Calculated properties

We ran PBEsol+DMFT on Ni2Fe (P2/m, No. 10) (+1.8% shear strain between [010] and [001]) and found that its largest lasting moment of a d shell in the paramagnet is 2.214 μB and its largest instantaneous moment of a d shell is 2.570 μB.